At the r2SCAN meta-GGA level, an O atom (bonded to 1 In, 1 Ga and 2 Zn; to 1 Ga and 2 Zn without the defect; 3.64 Å from the defect) at an O vacancy (charge 0; the missing O was bonded to 2 In and 2 Zn; nearest metals In at 1.6 Å, In at 1.9 Å, Zn at 2.4 Å, Zn at 3.1 Å and Ga at 3.6 Å) in low-density amorphous InGaZnO4 (5.53 g/cm³) (remark: not checked against measurements; a learned potential made the glass; with the core hole its sign may differ) shows an initial-state O 1s core-level shift (CLS) from the mean O binding energy in the defect-free film of 0.86 eV and an O 1s BE shift (initial state only, same atom, defective minus pristine) of 0.01 eV. According to HSE06 hybrid DFT, B on Si's site in HfSiO4 [I41/amd] (charge +1, spin 1, about C2v symmetry, nucleus: O with 1 B at 1.41 Å and 2 Hf at 2.17 to 2.28 Å, 2.46 Å from the atom with the most spin, mean of 2 alike) (remark: a lower, rearranged state exists) has a p contribution to the site's PAW-sphere spin magnetisation of 0.090 electrons. According to RPBE on rescaled r²SCAN geometries, a pair of substitutional ruthenium (replacing copper) and interstitial oxygen atoms in Cu [Fm-3m] (supercell of 108 sites, pair distance 2.00 Å, 4 shared host neighbours, O with 5 neighbouring Cu) (remark: not checked against measurements) has a pair binding energy (positive when binding is favorable) of 0.031 eV. According to r²SCAN+rVV10, antipolar orthorhombic (Pbca) HfO2 with Er on 6.25% of the cation sites and compensating vacancies on 1.56% of the O sites (stress-free, one quasi-random Hf30Er2O63 cell) has a mean Bader charge on Er atoms of 2.22 e, a mean Bader charge on Hf atoms of 2.73 e and a mean Bader charge on O atoms of -1.37 e. According to PBEsol + Landauer transport, C at the Σ9 (114)[1-10] symmetric tilt grain boundary in bcc W (interstitial, 4.69 solute atoms per nm²) (remark: the same calculation in r2SCAN missed its lab check on pure metals' clean boundaries; the functionals differ widely on the added resistance; may not be converged) has an increase in resistance-area product over the clean boundary of 0.28 fΩ m², a Sharvin-corrected specific resistance of 1.51 fΩ m², a mean probability of electron backscattering at the interface of 58.9 % and a Landauer conductance per unit cross-sectional area of 0.3901 ×10¹⁵ S/m². At the r²SCAN molecular dynamics level, the recoil ejection of Si(OH) from the surface of β-Si3N4(0001) slab carrying 6.0 OH and 6.0 NH per square nanometer (22.09 eV center-of-mass recoil of Si(OH) along the outward normal, with its Si atom 1.31 Å below the highest atom and 3 Si-N bonds to the substrate, cell area 1.50 nm², T = 0 K, one trajectory) shows a peak force opposing Si(OH) ejection of 9.16 eV/Å, a vertical displacement of Si(OH) at maximum force of 1.17 Å, an off-normal angle of the Si(OH) trajectory as it gets clear of the surface of 39 °, an in-plane translational energy of Si(OH) on leaving the surface of 1.57 eV, a rotational and vibrational kinetic energy of Si(OH) on leaving the surface of 0.18 eV and a substrate kinetic energy as Si(OH) escapes from the surface of 3.37 eV. At the r²SCAN-D4//ωB97X-D3(BJ) level, the gas-phase dissociative ionization e⁻ + CFBr → CBr⁺ + F + 2 e⁻ shows a reaction threshold energy from thermochemistry at 0 K of 13.93 eV. According to r²SCAN+rVV10, zinc- and titanium-codoped wurtzite Al0.67Sc0.33N, with 4.17% and 4.17% of cation sites occupied, respectively (zero stress, one Al28Sc16Ti2Zn2N48 special quasirandom structure (SQS)) (remark: not checked against measurements) has a lattice constant a of 3.279 Å and a c of 4.996 Å. At the PBEsol on r²SCAN+rVV10 geometries level, rutile TiO2 with 1 Si for Ti in 8 formula units ((101) film clamped to the lattice of IrO2, space group P-1, the ideal rutile cell's axes) (remark: this method missed its lab check) shows an a-axis high-frequency permittivity ε∞ of 6.82, an ε^∞_bb of 6.64 and an ε∞ along c of 8.06. According to transition-state theory on r²SCAN+rVV10, the reaction Si-O + H2O → Si-OH + H-O of one molecule with one Si-O bond in FSG dielectric (SiOF) with [F] = 7 at.% (Si36F8O68) (representative scissile bond of 1.62 Å, attacked Si center 4-fold coordinated by O, departing O 2-fold by Si with a bond angle of 150°) (remark: not checked against measurements; the glass is a bond-switching model; no tunnelling or back reaction) has a log10(A/s⁻¹) at 900 °C (ZPE term included in A) of 11.5. At the r²SCAN molecular dynamics level, one impact of a neutral 5 eV H atom on (100)-oriented Si slab with a 2×1 reconstruction and every dimer atom singly terminated by Br (incident along the normal, aimed at a point 0.1 Å from the highest Si atom, on a line that passes 0.77 Å from Br 2.1 Å above the top and 0.10 Å from Si at the top, slab at 0 K, depths below the host's highest atom, negative above it) (remark: one trajectory, not a mean) shows a projectile depth position (t = 143.3 fs) of 1.27 Å. According to r²SCAN on HSE06 geometries, the V_Si defect in zincblende Si0.5Ge0.5 (an ordered alloy, charge -3, spin 1/2, about C2v symmetry, nucleus: Si with 4 Ge at 2.40 to 2.44 Å, 4.47 Å from the atom with the most spin, mean of 4 alike) (remark: rough, as it's sensitive to the k-mesh; the isotropic part lacks core polarization) has a Si-29 contact hyperfine constant of -9.88 MHz and an anisotropic part b of the silicon-29 hyperfine interaction (where A∥ = a + 2b) of -1.68 MHz. According to DFT (PBEsol), CrB-type TaB (remark: not checked against measurements) has a ρλ along the a axis at constant λ of 18.5 ×10⁻¹⁶ Ω m², a (ρ₀λ)_b, constant mean free path of 12.7 ×10⁻¹⁶ Ω m², a product of bulk resistivity and electron mean free path for current along c, with constant mean free path of 12.6 ×10⁻¹⁶ Ω m² and a ρλ averaged over directions at constant λ of 14.2 ×10⁻¹⁶ Ω m². According to r²SCAN ΔSCF, an In atom (with a share of the trapped electrons; neighbours O at 2.17, 2.22, 2.26 and 2.49 Å; nearest metal Zn at 3.07 Å; 3.99 Å from the defect) at interstitial H (charge -1; as a hydroxyl; nearest metals Zn at 2.2 Å, In at 2.4 Å, Zn at 2.5 Å, In at 2.6 Å and Zn at 2.6 Å) in amorphous In-Zn oxide (In:Zn = 1:3) (remark: not checked against measurements; a learned potential made the glass; it may ionize in a larger cell; metals trap two of the electrons, and in HSE06 such forms are almost never as stable as charge +1; includes a lasting rearrangement of the glass; without the cell's charged background, about 0.2 eV higher per unit of positive charge) has an In 3d core-level binding energy shift relative to the In average in the defect-free film of -0.66 eV. At the rev-vdW-DF2 level, Al/Rh-terminated RhAl(110) with one Rh atom 0.2 Å below the surface replaced by Ni shows a height h of Ni above the top atoms of the bare surface of -0.26 Å, a Ni offset from the lattice site of 0.07 Å, a r(Ni–nearest Al) of 2.44 Å, a r(Ni–nearest Rh) of 2.88 Å, a Bader effective charge of Ni of -1.06 e and a maximum host-atom displacement of 0.04 Å. According to PBEsol on HSE06 geometries, Al on La's site in hexagonal La2O3 [P-3m1] (charge +1, spin 1/2, about Cs symmetry, nucleus: La with 7 O at 2.32 to 2.67 Å, 2.67 Å from the atom with the most spin) (remark: the isotropic part lacks core polarization) has an isotropic hyperfine constant a_iso of ¹³⁹La of -17.1 MHz and an anisotropic ¹³⁹La hyperfine coupling constant b (A∥ = a + 2b) of 23.7 MHz.